AgHS in Pmc21 by DD-r²SCANH → calculated lowest direct bandgap 2.647 eV
tetragonal LiLuH4 in I41/a by DD-r²SCANH → calculated energy band gap 4.45 eV
CoPd2PtS6 in R-3, on the lattice of CoPd2PtSe6 by PBEsol → calculated energy band gap 0.00 eV
orthorhombic Ti3Co3IrAl in C2221 by HSE06 → magnetic moment 0.37 μ_B/atom